Calculated properties

| Formula | Symmetry | Method | Result |
|---|---|---|---|
| CGaTa2 | R3m | TM | density of states within about 0.2 eV of the Fermi level 0.342 states/eV per atom; mean Fermi velocity 5.581 10⁵ m/s |
| AgHfPt2 | I4/mmm | hybrid DFT (HSE06) | density of states within about 0.2 eV of the Fermi level 0.274 states/eV per atom; mean Fermi velocity 7.478 10⁵ m/s; shear modulus (Hill average) 87.51 GPa; Young's modulus (Hill average) 229.4 GPa; elastic constant C11 266.9 GPa; elastic constant C12 156.2 GPa |